First-principles data

IrSb [F-43m] by PET-MAD-S 1.6 (machine-learned potential) => volume 25.7 Å³/atom
Ca2TaCo4Si3 [P-4m2] by SevenNet-0 (machine-learned potential) => bulk modulus 122 GPa
CdHg3S2Te2 [R3m], +1% uniaxial strain along [1-100] by MS-PBEl => energy relative to the unstrained cell 0.270 meV/atom, uniaxial stress, positive in tension 0.366 GPa
ordered CsAl0.5Ga0.5C2O6 [P-1], under uniaxial strain of +1% in the [100] direction by DFT-PBEsol => median energy of the optical transitions 11.99 eV, energy relative to the unstrained cell 0.426 meV/atom, uniaxial stress, positive in tension 1.212 GPa